First-principles data

Crystal & Symmetry & System & Theory & Remark & Work function [eV] \\
\hline
CaNiAl & - & (010)-cut slab, around 8 Å in thickness, indices relative to the ordered structure's axes, outermost Ni exchanged for Pd & PBEsol & - & 3.20 \\
tetragonal TiW$_4$ & I4/m & (101) surface plane, 8.6-Å-thick slab & LDA & - & 3.75 \\
tetragonal SrRu$_2$GeAs & I4mm & (100) surface plane, 8.5-Å-thick slab & PBEsol & - & 4.03 \\
Ir2Rh & I41/amd & (001) surface, 22.9 Å film & optB86b-vdW & - & 5.53 \\
trigonal SrGa$_2$Si$_2$ & P$\bar{3}$m1 & (11$\bar{2}$0) surface plane, 8.4-Å-thick slab & PBEsol & - & 3.41 \\
ZrPdAg & P63/mmc & (11-20) surface, 4.7 Å film & LDA & - & 4.43 \\
rhombohedral Y$_4$Ir$_2$Pd & R$\bar{3}$m & (10$\bar{1}$1) surface plane, 8.2-Å-thick slab & optB88-vdW & - & 3.02 \\
L12 YbTl$_3$ & - & (111) surface plane, 8.2-Å-thick slab & PBEsol & - & 3.67 \\
tetragonal Ti$_5$In$_2$Sn & I4/mmm & (100) surface plane, 8.3-Å-thick slab & LDA & - & 4.31 \\
tetragonal RuIr$_5$Ga$_4$ & P4/mmm & (101) surface plane, 11.2-Å-thick slab & PBEsol & - & 4.59 \\
cubic Nb$_3$Cr & Fm$\bar{3}$m & (110) surface plane, 11.2-Å-thick slab & PBEsol & - & 4.59 \\
hexagonal ZrNiAl & P$\bar{6}$2m & (10$\bar{1}$0) surface plane, 11.8-Å-thick slab & r²SCAN & - & 3.69 \\
Ir$_2$CoNi & - & (100)-cut slab, ca. 7 Å thick, outermost cobalt exchanged for iron & HSE06 & doubtful & 4.66 \\
MnCu$_2$Al Heusler alloy & Fm$\bar{3}$m & (110) surface plane, 6.2-Å-thick slab & LDA & - & 4.70 \\
rhombohedral Cr$_8$Ru$_5$ & R$\bar{3}$m & (10$\bar{1}$1) surface plane, 11.8-Å-thick slab & HSE06 & - & 4.45 \\
tetragonal TaNiAl$_2$ & P4/mmm & (110) surface plane, 6.0-Å-thick slab & r2SCAN+rVV10 & - & 4.59 \\